Q: What does r²SCAN+rVV10 give for MgIrAs2Se6 [C2/m]?
A: The density is 5.90 g/cm³, the energy above competing phases is 143 meV/atom and the cohesive energy is 3.56 eV/atom.

Q: What does r²SCAN+rVV10 give for Pd5As3 [Pmmn]?
A: The density is 9.69 g/cm³, the energy above competing phases is 57 meV/atom, the cohesive energy is 4.25 eV/atom and the states at Fermi level is 0.53 per eV per atom.

Q: What does r²SCAN give for Sr₂MoO₅ [C2/m]?
A: The density is 5.42 g/cm³ and the cohesive energy is 5.76 eV/atom.

Task: estimate the r²SCAN result for NbNi [R-3m] (treated as non-magnetic).
Answer: density 9.00 g/cm³, cohesive energy 5.75 eV/atom and states at Fermi level 1.087 per eV per atom

Q: What does r²SCAN+rVV10 give for BiCuNi₂O₄ [P2₁/m] (treated as non-magnetic)?
A: The density is 8.11 g/cm³, the cohesive energy is 4.45 eV/atom and the states at Fermi level is 0.227 per eV per atom.

Task: estimate the r²SCAN result for SrGaO [P4/nmm].
Answer: density 5.27 g/cm³, cohesive energy 4.32 eV/atom and states at Fermi level 0.162 per eV per atom

Task: estimate the r²SCAN result for VBe₁₂ (vanadium beryllide) [I4/mmm].
Answer: density 2.45 g/cm³, energy above competing phases -13 meV/atom, cohesive energy 3.98 eV/atom and states at Fermi level 0.14 per eV per atom
In experiments on it, the density is 2.367 g/cm³ (X-ray density).

Q: What does r²SCAN+rVV10 give for HgAuTe₂ [C2/m]?
A: The density is 9.94 g/cm³, the energy above competing phases is 45 meV/atom, the cohesive energy is 2.47 eV/atom and the states at Fermi level is 0.37 per eV per atom.

Q: What does r²SCAN give for AcThPO₂ [P3m1]?
A: The density is 8.36 g/cm³, the energy above competing phases is 110 meV/atom and the cohesive energy is 6.81 eV/atom.

Task: estimate the r²SCAN+U result for CsNiO2 [Fd-3m].
Answer: density 5.06 g/cm³ and energy above competing phases 102 meV/atom

Task: estimate the r²SCAN result for Na₄PbO₄ (sodium orthoplumbate) [Cmcm].
Answer: density 4.31 g/cm³, energy above competing phases 39 meV/atom and cohesive energy 3.47 eV/atom

Task: estimate the r²SCAN result for CsFeMoO₅ [P3₁].
Answer: density 3.55 g/cm³, energy above competing phases 55 meV/atom and cohesive energy 5.17 eV/atom

Q: What does r²SCAN give for BaLaNbO5 [P-1]?
A: The density is 6.27 g/cm³, the energy above competing phases is 27 meV/atom and the cohesive energy is 6.67 eV/atom.

Q: What does r²SCAN give for Hf₂Ag₃B₃ [Cmcm]?
A: The density is 11.02 g/cm³, the energy above competing phases is 23 meV/atom, the cohesive energy is 5.58 eV/atom and the states at Fermi level is 0.19 per eV per atom.

Q: What does r²SCAN+U give for CoTa₂O₆ (cobalt tantalate) [Pbcn]?
A: The density is 8.35 g/cm³ and the energy above competing phases is 7 meV/atom.

Task: estimate the PBEsol result for Li₂CuScN₂ [P-4m2].
Answer: density 4.07 g/cm³ and energy above competing phases 317 meV/atom

Q: What does r²SCAN+rVV10 give for Ge₃Se₇ [C222₁]?
A: The density is 4.63 g/cm³, the energy above competing phases is 16 meV/atom and the cohesive energy is 3.36 eV/atom.
Experiment gives Ge3Se7 (amorphous, glass) a density of 4.277 g/cm³ (ultrasonic).

Task: estimate the r²SCAN result for Ca₂SiO₄ (dicalcium silicate) [Cm].
Answer: density 3.08 g/cm³, energy above competing phases 131 meV/atom and cohesive energy 6.08 eV/atom
In the lab, Ca2SiO4 (larnite, β, P21/c) shows a density of 3.338 g/cm³ (298 K, X-ray diffraction).

Q: What does PBEsol give for ScZr8Co9Ni3Sn9 [P31m]?
A: The density is 8.29 g/cm³, the energy above competing phases is 2 meV/atom and the states at Fermi level is 0.57 per eV per atom.

Task: estimate the r²SCAN result for Mg5Ni2RuO8 [I4/mmm].
Answer: density 5.21 g/cm³ and cohesive energy 5.10 eV/atom

Q: What does r²SCAN+rVV10 give for GeTeSe [Pmmn]?
A: The density is 5.35 g/cm³, the energy above competing phases is 74 meV/atom, the cohesive energy is 3.19 eV/atom and the states at Fermi level is 0.24 per eV per atom.
In experiments on GeTeSe (α), the density is 5.6 g/cm³.

Task: estimate the r²SCAN result for Zr₂Nb₆Mn₉Si₂ [P-6m2] (treated as non-magnetic).
Answer: density 8.02 g/cm³, cohesive energy 4.71 eV/atom and states at Fermi level 1.22 per eV per atom

Task: estimate the r²SCAN result for Mn₆Ga₂Ge [C2/m].
Answer: density 6.93 g/cm³, energy above competing phases 28 meV/atom, cohesive energy 3.38 eV/atom and states at Fermi level 0.60 per eV per atom

Task: estimate the r²SCAN+U result for Mo₂O₅ (molybdenum pentoxide) [C2/m].
Answer: density 4.68 g/cm³